Al3Cu2 in P-3m1, No. 164, freestanding 0.82 nm thick membrane with (11-20) surface orientation, made, 4-atomic-layer-thick film
functional: r²SCAN
remark: this method missed its lab check on elements' work functions
work function: 4.59 eV

perovskite SrZrO3 with 1 Mg for Zr and 1 O vacancy in 8 formula units, lowest arrangement found, stress-free, space group P1, pseudocubic axes a ≤ b ≤ c
functional: PBEsol on r2SCAN+rVV10 geometries
remark: not checked against measurements
mean Born effective charge of Sr along a: 2.52 e
mean Born effective charge of Sr along b: 2.45 e
mean Born effective charge of Sr along c: 2.49 e
mean Born effective charge of Zr along a: 5.51 e
mean Born effective charge of Zr along b: 5.66 e
mean Born effective charge of Zr along c: 5.64 e

alpha-alumina, hafnium replacing aluminum adjacent to fluorine replacing oxygen, charge +1, spin 1/2, about C1 symmetry, nucleus: O with 4 Al at 1.88 to 2.04 Å, 3.03 Å from the atom with the most spin
functional: DD-PBE0 on HSE06 geometries
isotropic ¹⁷O hyperfine coupling a: -30.5 MHz
axial ¹⁷O hyperfine coupling b (A∥ = a + 2b): -2.87 MHz
quadrupole coupling eQVzz/h of ¹⁷O: 2.45 MHz
net spin on the atom (in its Voronoi cell): 0.026 electrons

non-crystalline In-Ga oxide of metal composition In:Ga = 1:2, O atom (bonded to 4 In; 3.05 Å from the defect) at an O vacancy (charge +2; the missing O was bonded to 1 In and 3 Ga; nearest metals Ga at 1.8 Å, Ga at 2.3 Å, In at 2.8 Å, Ga at 3.2 Å and Ga at 3.5 Å)
functional: HSE06 on r2SCAN geometries
remark: such values missed their lab check; a learned potential made the glass
quadrupole coupling C_Q of ¹⁷O: 4.44 MHz

F diffusion along the coherent interface of W(001) with TiN(001), surface cell ratio 1:1, misorientation 0°, ε1 = 5.9% and ε2 = 5.9% in TiN
functional: RPBE
remark: the same calculation in r2SCAN missed its lab check; an idealized interface; metastable, as the host can rebuild around the defect
segregation energy from its most stable site in bulk W (negative if bound): -1.83 eV

non-crystalline In-Ga oxide of metal composition In:Ga = 1:5, Ga atom (bonded to 4 O; 3.47 Å from the defect) at an O vacancy (charge +2; the missing O was bonded to 3 Ga; nearest metals Ga at 1.9 Å, Ga at 1.9 Å, Ga at 2.0 Å, Ga at 3.5 Å and Ga at 3.6 Å)
functional: r²SCAN
remark: such values missed their lab check; a learned potential made the glass
quadrupole coupling C_Q of ⁷¹Ga: -13.5 MHz
field-gradient asymmetry η: 0.84

bixbyite indium oxide in Ia-3, No. 206, carbon replacing oxygen, μ_tot(q = +5) = 1 μB, μ_tot(q = +4) = 0 μB, q = +4 in a metastable atomic configuration
functional: DD-r2SCAN
remark: it has rearranged away from the named sites; one charge is never the lowest (negative U); the same atoms are lower as another defect; an unsure charge correction; such values missed their lab check
vertical photoionization energy (electron release from charge +4): 2.39 eV

borosilicate glass with four B to 15 Si (modelled as Si30B8O72), one NH3 molecule
functional: transition-state theory on r2SCAN+rVV10
remark: not checked against measurements; the glass is a bond-switching model; may hold only below about 10^-2 Pa; uncertain by an order of magnitude or more; a real film may be far more permeable; in some cells a lower path may be missing
log10 of the permeability in mol/(m s Pa) (dilute gas, 25 °C, median over 5 cells): -26.6

interstitial H near the pseudomorphic In0.5Ga0.5P/GaAs(001) interface, GaAs side of interface 1 at 4.2 Å, 1 As + 1 Ga bonded (q = +1) and 1 Ga bonded (q = -1)
functional: TASK
remark: one site in one model; the same calculation in HSE06 missed its lab check
effective correlation energy U (charge 0): -0.82 eV

hydrogen-terminated Si(111) surface, reaction Cl(g) + H* → HCl(g) (abstraction by a radical) at a surface Si atom, simulation cell of area 1.15 nm²
functional: transition-state theory on rev-vdW-DF2//r2SCAN+rVV10
remark: r2SCAN+rVV10 missed its lab check on barriers; a lower path may exist; a state is metallic, and so sensitive to the k-mesh; other bonds change too; the surface has already gained unpaired spins
log10 of the rate constant of crossing the barrier in s⁻¹ (from the adsorbed state, 400 °C): 9.4
log10 of the rate constant of crossing the barrier in s⁻¹ (from the adsorbed state, 600 °C): 10.4
log10 of the rate constant of crossing the barrier in s⁻¹ (from the adsorbed state, 800 °C): 11.0
log10 of the rate constant of crossing the barrier in s⁻¹ (from the adsorbed state, 1000 °C): 11.5

alpha-quartz SiO2 in P3221, Hf on Si's site next to interstitial F, net spin 0 μB at charge +1 and 1 μB at charge 0, in a metastable form at charge +1
functional: HSE06
remark: the same atoms are lower as another defect
mass-weighted displacement ΔQ between the charge states (+1/0): 6.00 amu^½ Å
largest displacement of an atom between the charge states (+1/0): 0.89 Å

fluorinated monoclinic HfO2(-111), with 18.3 F per nm², reaction Hf* + 4 F* + 4 Htfac(g) → Hf vacancy + Hf(tfac)4(g) + 4 HF(g) (tfac = trifluoroacetylacetonate) at a top Hf atom (originally bonded to 6 F; already out on the surface, 6.3 Å from its lattice site), in a rebuilt form of the surface, 1.31 nm² cell
functional: HSE06-D3(BJ)//r2SCAN+rVV10
remark: r2SCAN+rVV10 missed its lab check on which materials etch; the surface has many rebuilt forms, and lower ones may exist; the surface is metastable, as it has a lower form
overall reaction energy per atom removed: 2.25 eV

beta-silicon nitride, hydrogen at an interstitial site adjacent to a nitrogen vacancy, N site in a shell of 3 Si, mean radius 1.73 Å, charge states +1 and 0 with net moments of 1 μB and 0 μB respectively, the +1 state being metastable
functional: HSE06
remark: one charge is never the lowest (negative U)
mass-weighted displacement ΔQ between the charge states (+1/0): 2.81 amu^½ Å
largest displacement of an atom between the charge states (+1/0): 0.35 Å

non-crystalline Ga-Zn oxide of metal composition Ga:Zn = 1:5, O atom (bonded to 4 Zn at 1.91 to 2.08 Å), melt-quench model no. 7, without defects
functional: r²SCAN
remark: such values missed their lab check; a learned potential made the glass
quadrupole coupling C_Q of ¹⁷O: -1.64 MHz
field-gradient asymmetry η: 0.27

AlCu in C2/m, No. 12, Cl randomly substituted for Cu, defect-to-lattice-site ratio 6.0:100, corresponding to 12% of the copper positions
functional: PBEsol
remark: the lattice partly rebuilt itself on relaxing
root-mean-square displacement of the atoms from their lattice sites: 0.48 Å
largest principal strain against the perfect crystal at equal volume (in any cell, uncertain by up to 2 points): 2.1 %

rhombohedral yttrium oxyfluoride, niobium replacing yttrium
functional: DD-RSH-CAM
remark: less sure for a partly filled d or f shell; the carriers may be the host's own; a charge may not be stable; the host's gap may be too wide
transition level above valence band (0/-2): 7.35 eV
transition level below conduction band (0/-2): 1.18 eV
transition level above valence band (-2/-3): 7.63 eV
transition level below conduction band (-2/-3): 0.89 eV
transition level above valence band (-3/-4): 8.18 eV
transition level below conduction band (-3/-4): 0.35 eV

monoclinic ZrO2 in P21/c, Cl on O's site next to Nb on Zr's site, charge +1, spin 1/2, on the O site with 3 Zr at a mean 2.09 Å, about C1 symmetry, nucleus: Nb with 6 O at 2.03 to 2.20 Å and 1 Cl at 2.37 Å, part of the defect and with the most spin
functional: r2SCAN on HSE06 geometries
remark: transition-metal guests' couplings missed their lab check; the orbital term is left out, and may be large; in a test radical the isotropic part was over 25% off the all-electron value
axial ⁹³Nb hyperfine coupling b (A∥ = a + 2b): -72.0 MHz

Si3N4 capped with SiO2, Si atom (bonded to 3 N at 1.82 to 1.93 Å; 5.5 Å from the defect's centre; 2.1 Å into the amorphous Si3N4 from the interface) at a Si dangling bond (backed by three N) with Al in place of the Si (charge -3; spin moment 1 μB; 2.1 Å into the amorphous Si3N4 from the interface) in a stack
functional: PBEsol ΔSCF on HSE06 geometries
remark: atoms' shifts narrowly missed their lab check; one small model of the interface; the mean of any spin-split line; the frozen core made Si's shifts 12% too large in test molecules
core-level Si 2p binding-energy shift (relative to the mean line inside the amorphous Si3N4 without the defect): -2.78 eV

bare Cu(100), In atom (in CH3In; bonded to C, and to 4 Cu of the surface) of reacted InMe3 (split into CH3In (on Cu) and 2 × CH3 (on Cu)), coverage 0.99 per nm²
functional: r2SCAN+rVV10
remark: other products may be lower
bond length In-C: 2.16 Å
shortest bond length In-Cu (to the surface): 2.52 Å
longest bond length In-Cu (to the surface): 2.83 Å
height above the adsorbate-free surface's top heavy atom: 2.0 Å

hafnium nitride (HfN) in Fm-3m, No. 225, calcium diffusing by the vacancy mechanism, substitutional on the Hf site, paired with V_Hf
functional: RPBE on r2SCAN geometries
remark: not checked against measurements; activation energies built on it missed their lab check
migration barrier (in all three dimensions): 4.41 eV
top of the highest hop in which the guest moves (above the lowest guest-vacancy pair): 3.34 eV

pristine (10-10) face of AlN, ordered monolayer of the amine C10H6F17N (R-NH2 → RNH2*, R = 1H,1H,2H,2H-perfluorodecyl), grafting density 3.24 molecules/nm², 1 per simulation cell
functional: BEEF-vdW on rev-vdW-DF2 geometries
remark: this kind of calculation missed its lab check; such changes were mostly too negative; protons moved, so the layer isn't quite the equation's product
change in work function on coating (the step in the vacuum level, with no band bending): 0.33 eV

H2O* → OH* + H* reaction on toluene-precovered (1.1 toluene/nm²) Mo(110), A = 1.75 nm²
functional: harmonic transition-state theory on optB88-vdW//rev-vdW-DF2
remark: the same calculation in rev-vdW-DF2 missed its lab check on clean surfaces' barriers; any barrier to entering the layer is left out
log10 of the reaction probability per collision from the gas (300 °C, if the layer doesn't block it): -0.2

amorphous Ga-Zn oxide (Ga:Zn = 5:1), O atom (bonded to 3 Ga; 3.92 Å from the defect) at an O vacancy holding two H (charge 0; as two H on metals; the missing O was bonded to 3 Ga; nearest metals Ga at 1.9 Å, Ga at 2.1 Å, Ga at 2.6 Å, Ga at 3.0 Å and Ga at 3.4 Å)
functional: HSE06 on r2SCAN geometries
remark: such values missed their lab check; a learned potential made the glass
quadrupole coupling C_Q of ¹⁷O: 5.77 MHz

HfSiO4 in I41/amd, P on Si's site next to Y on Hf's site, charge +1, spin 1/2, about Cs symmetry, nucleus: O with 1 Si at 1.60 Å and 2 Hf at 2.13 to 2.29 Å, 2.67 Å from the atom with the most spin, mean of 2 alike
functional: PBEsol on HSE06 geometries
isotropic ¹⁷O hyperfine coupling a: -1.37 MHz
axial ¹⁷O hyperfine coupling b (A∥ = a + 2b): -8.58 MHz
net spin on the atom (in its Voronoi cell): 0.054 electrons